DFT results

a (100) superlattice of rutile TiO2 and GeO2, 7 and 1 cation planes in turn, stress-free, space group P2/m by LDA (remark: not checked against measurements) => calculated energy gap 1.72 eV